{"formula": "H3O⁺-assisted hydrolysis of Si(OSiH3)3–OSiH3 (a cluster mimicking SiO2) at the Si–O bond in water", "case": "associative pathway, 3 additional explicit waters, etchant concentration 1 mol/L", "xc": "PBE0-D3(BJ)/SMD//B3LYP-D4", "remark": "this method missed its lab check; the vibrations don't confirm a saddle; probably too high, as the hydronium must stay beside the bond", "Gibbs energy of activation at 25 °C taken as the largest increase from the reactants or any preceding minimum [kJ mol⁻¹]": 100.8, "log10 of the Eyring rate constant per bond (s⁻¹) at 25 °C and 1 M etchant": -4.9}
{"formula": "Ga-O bond-breaking reaction in wet etching of Ga silicate by aqueous HCl (cluster model Ga(OH)2(H2O)-OSi(OH)3)", "case": "3 additional explicit water molecules, 1 M preassociated etchant, incoming ligand binds to the metal first", "xc": "ωB97M-V/SMD//B3LYP-D4", "remark": "this method missed its lab check; the metal has fewer neighbors than in many solids, so may react far more easily than its film; the metal may hold too few waters; ωB97M-V's barriers on metals are below measured ones; forms with a further bridge, which can be much lower, were left out", "Gibbs energy of activation at 25 °C taken as the largest increase from the reactants or any preceding minimum [kJ mol⁻¹]": 30.2, "base-10 logarithm of the per-bond Eyring rate in s⁻¹ at 25 °C and a pre-associated etchant concentration of 1 mol L⁻¹": 7.5}